Computed values

Formula	Symmetry	System	Functional	Result
CaNi3Si2	P6/mmm	Zn substituting for Si, 1 in 12	PBEsol	electronic DOS in a window of about ±0.4 eV centered on the Fermi energy 0.543 states/eV per atom
PdTe4	P-1, no. 2	-	HSE06+D3(BJ)	electronic DOS in a window of about ±0.4 eV centered on the Fermi energy 0.420 states/eV per atom
Ir2Co2PtAl5	P-1	Pb substituting for Al (next to 6 Al, 3 Co, 4 Ir and 1 Pt), 1 in 15	MS-B86bl	electronic DOS in a window of about ±0.4 eV centered on the Fermi energy 0.330 states/eV per atom
SrMgAl3Si	P3m1	-	r2SCAN	electronic DOS in a window of about ±0.4 eV centered on the Fermi energy 0.330 states/eV per atom
Mg2RuGa3	R-3m	-	LDA	electronic DOS in a window of about ±0.4 eV centered on the Fermi energy 0.403 states/eV per atom
AlAu5	P-62m, no. 189	-	LDA	electronic DOS in a window of about ±0.4 eV centered on the Fermi energy 0.275 states/eV per atom
Sn4Ir3RhCa2	C222, no. 21	Pb replacing Sn (site 2 of 3), on 1 of 12 sublattice sites	LDA	electronic DOS in a window of about ±0.4 eV centered on the Fermi energy 0.513 states/eV per atom
AuBa2	P-3m1, no. 164	-	rMGGAC	electronic DOS in a window of about ±0.4 eV centered on the Fermi energy 0.899 states/eV per atom
AuCoRh2La6	R3, no. 146	Pt replacing Rh (next to 1 Au and 6 La), on 1 of 8 sublattice sites	vdW-DF-C09	electronic DOS in a window of about ±0.4 eV centered on the Fermi energy 0.881 states/eV per atom
Zr3TaWC5	R3m	Hf substituting for Zr (site 3 of 3), 1 in 12	r2SCAN+SOC	electronic DOS in a window of about ±0.4 eV centered on the Fermi energy 0.208 states/eV per atom
Ca2CuO3	Immm	As substituting for O (next to 1 Cu), 1 in 15	PBEsol	electronic DOS in a window of about ±0.4 eV centered on the Fermi energy 0.249 states/eV per atom
Ti4Mo3Al9	P4/mmm	-	HSE06	electronic DOS in a window of about ±0.4 eV centered on the Fermi energy 0.445 states/eV per atom
Nb3Au2	I4/mmm	Cr substituting for Au, 1 in 10	HSE06	electronic DOS in a window of about ±0.4 eV centered on the Fermi energy 0.503 states/eV per atom; electron spin polarization in an energy window around E_F 2.38 %; total magnetization of the cell 4.403 μB; maximum site-projected spin moment 4.009 μB
Ag2Se2S	C2/m	-	r2SCAN	electronic DOS in a window of about ±0.4 eV centered on the Fermi energy 0.386 states/eV per atom
AlB2-type VB2	P6/mmm, no. 191	-	TM	electronic DOS in a window of about ±0.4 eV centered on the Fermi energy 0.389 states/eV per atom
Al4Au3Pd	Cc, no. 9	-	PBEsol	electronic DOS in a window of about ±0.4 eV centered on the Fermi energy 0.202 states/eV per atom
IrSn2	Fm-3m	Ge substituting for Sn, 12.5% Ge	LDA	electronic DOS in a window of about ±0.4 eV centered on the Fermi energy 0.428 states/eV per atom
Ti2CSi MAX phase	-	neutral C self-interstitial, 32 atoms per supercell	AM05	electronic DOS in a window of about ±0.4 eV centered on the Fermi energy 0.353 states/eV per atom
MnGaGe	P4/nmm	Li substituting for Ga, 1 in 8	HSE06	electronic DOS in a window of about ±0.4 eV centered on the Fermi energy 0.256 states/eV per atom; electron spin polarization in an energy window around E_F -4.42 %; total magnetization of the cell 29.59 μB; maximum site-projected spin moment 3.978 μB
Zn3Cu13	P-6m2, no. 187	-	rev-vdW-DF2	electronic DOS in a window of about ±0.4 eV centered on the Fermi energy 0.275 states/eV per atom
Zn3AgBa2Sb4	C222, no. 21	Au replacing Zn (4-fold site), on 1 of 9 sublattice sites	PBEsol	electronic DOS in a window of about ±0.4 eV centered on the Fermi energy 0.241 states/eV per atom
SnMo3S4Se4	P3m1, no. 156	As replacing S (site 2 of 4), on 1 of 12 sublattice sites	rVV10	electronic DOS in a window of about ±0.4 eV centered on the Fermi energy 0.325 states/eV per atom
Al2V3Ti5N6	P3m1, no. 156	Mn replacing vanadium (site 1 of 3), Mn doping level: 11.1%	PBEsol	electronic DOS in a window of about ±0.4 eV centered on the Fermi energy 0.481 states/eV per atom; electron spin polarization in an energy window around E_F 4.10 %; total magnetization of the cell 3.966 μB; maximum site-projected spin moment 2.934 μB
Sc8CAs3S3	R-3m	Ge substituting for As, 1 in 6	r2SCAN+D3(BJ)-ATM	electronic DOS in a window of about ±0.4 eV centered on the Fermi energy 0.499 states/eV per atom